With PBEsol ΔSCF on r2SCAN+rVV10 geometries, we obtain for a surface Ti atom (bonded to 5 N, and to Si of the adsorbate; 0.1 Å below the adsorbate-free surface's top heavy atom) beside reacted SiCl4 (split into Cl3Si (on Ti) and Cl (on Ti)) on pristine TiN(100) (adsorbate coverage of 0.86 per nm²) (remark: its lab check passed, but had no case like this; its calibration, in a metal, may not carry over; other products may be lower) a Ti 2p3/2 core-level binding energy relative to EF (calibrated against one experimental peak) of 454.73 eV.